Ni3Ir [P4/mmm], platinum on the iridium site, 1 in 8 by r2SCAN+rVV10 -> substitution energy -0.26 eV
alpha-diarsenic tritelluride, lead on the tellurium site (site 3 of 3), 1 in 18 by PET-OMat-S (machine-learned potential) (remark: doubtful: it includes the strain energy of another functional's geometry) -> substitution energy 0.78 eV
Cs3Ag2Cl3Br2 [I4/mmm] by PBEsol -> lowest zone-center optical phonon frequency (negative if imaginary) 18.31 cm^-1
Sn6GaBa2 [Fm-3m], (110) surface, 14.4 Å film by r2SCAN -> density of electronic states g(E) within roughly 0.2 eV on either side of the Fermi level 0.382 states/eV per atom
Al3Ga4P3As4 [R3m] by r2SCAN -> ΔHf -0.56 eV/atom
ZnRu2La6 [C2/m], gallium on the zinc site, 1 in 4 by PET-OMat-S (machine-learned potential) -> substitution energy -0.51 eV
Pt3Hf2Mg2 [R-3m], (10-11) surface, 11.7 Å film by r2SCAN -> density of electronic states g(E) within roughly 0.2 eV on either side of the Fermi level 0.406 states/eV per atom
Bi3AgO4Br2 [Amm2], (110) surface, 5.9 Å film by HSE12 (remark: doubtful: it includes the strain energy of another functional's geometry) -> surface formation energy 0.50 J/m^2
Mn10B4GaGe [I422] by r2SCAN -> theoretical bandgap 0.00 eV
ZrGeO4 (zirconium orthogermanate) [I41/a] by DD-PBE0 -> theoretical maximum gap around the Fermi energy 6.230 eV, theoretical HOMO-LUMO gap 6.230 eV
Sn2AgAs3 [Cc] by PET-OMat-S (machine-learned potential) -> mean atomic volume 29.0 Å^3/atom
NiWO4 (nickel tungsten oxide) [P2/c], copper on the nickel site, 1 in 4 by PBEsol (remark: doubtful: the moment doesn't fit the electron count, so bands are partly filled on this k-mesh) -> total spin magnetic moment of the cell 5.782 μ_B, highest spin moment of any atom 1.441 μ_B
NiCN2 (nickel cyanamide) [Cmcm], phosphorus on the nitrogen site, 1 in 16 by r2SCAN -> highest spin moment of any atom 1.541 μ_B
Rb2O4ICl [C2/m] by r2SCAN -> CBM effective mass 1.01 mₑ
Li9Sb2As [Immm] by r2SCAN (remark: doubtful) -> static relative permittivity 21.8
Y6SiTe3S2 [C2/m], neutral silicon-on-tellurium antisite defect (site 2 of 2), 36-atom cell by r2SCAN -> density of electronic states g(E) within roughly 0.4 eV on either side of the Fermi level 0.350 states/eV per atom
AlY2N3 [C2/m] by PBEsol -> VRH shear modulus G 92.47 GPa, Young's modulus (Voigt–Reuss–Hill average) 231.2 GPa, Poisson's ratio νH in the Hill approximation 0.250, polycrystalline longitudinal elastic wave velocity vl 7.139 km s⁻¹, isotropic aggregate VS 4.121 km s⁻¹, ΘD (elastic) 586.2 K
ZnRh5Mo4 [P4/mmm], (110) surface, 7.7 Å film by HSE06 (remark: doubtful: it includes the strain energy of another functional's geometry) -> surface formation energy 2.84 J/m^2
CuPt3Co2 [P4/mmm], (101) surface, 5.2 Å film by PBEsol -> theoretical bandgap 0.00 eV
Ta2TiMgO8 [C2], bismuth on the titanium site, 1 in 4 by PBEsol -> theoretical maximum gap around the Fermi energy 1.759 eV, theoretical HOMO-LUMO gap 0.093 eV
In2BiSbTe6 [Pm], two-dimensional crystal, 2 layers by rev-vdW-DF2 (remark: doubtful) -> ionization potential 4.92 eV
Sn6TeS8 [Cm] by r2SCAN+rVV10 -> calculated density 5.009 g/cm³, mean nearest-neighbor separation 2.647 Å, a-axis lattice constant 6.759 Å, length of lattice vector b 11.72 Å, lattice constant c 9.455 Å, angle between the a and c axes of the conventional cell 103.9 degrees
Zr3Co2Si4 [C2/m], hafnium on the zirconium site (8-fold site), 16.7% Hf by r2SCAN+rVV10 -> density of electronic states g(E) within roughly 0.4 eV on either side of the Fermi level 0.558 states/eV per atom
Hf6VC7 [C2/m], neutral C vacancy (site 2 of 4), 42-atom cell, from the pure elements by HSE06 (remark: doubtful: it includes the strain energy of another functional's geometry) -> ΔEf 0.95 eV
Ga2S2Te [I41md], selenium on the gallium site, 1 in 12 by LDA -> total spin magnetic moment of the cell 0.965 μ_B, highest spin moment of any atom 0.179 μ_B
IrPd3Ge2Si2 [Pm] by PBEsol -> density of electronic states g(E) within roughly 0.4 eV on either side of the Fermi level 0.256 states/eV per atom
ordered AlAs0.6Sb0.4 [R3m], germanium on the arsenic site (site 1 of 3), 1 in 21 by r2SCAN+SOC (remark: doubtful: it includes the strain energy of another functional's geometry) -> substitution energy 1.45 eV
Ga4N2PAs [Pm], neutral Ga-on-As antisite, 32-atom cell by PBEsol -> density of electronic states g(E) within roughly 0.4 eV on either side of the Fermi level 0.115 states/eV per atom
Ca2NbN3 [C2/c], (001) surface, 10.5 Å film by PBEsol -> conduction band minimum below the vacuum level 1.94 eV
In4AuRh [P4/mmm], (101) surface, 11.1 Å film by HSE06 (remark: doubtful: it includes the strain energy of another functional's geometry) -> surface formation energy 0.80 J/m^2
Zn3Au2 [P-3m1], (11-20) surface, 8.6 Å film by PET-MAD-S 1.6 (machine-learned potential) -> surface formation energy 0.89 J/m^2
Pt8Ir [I4/mmm], (100) surface, 8.3 Å film by PET-OMat-S (machine-learned potential) -> surface formation energy 1.90 J/m^2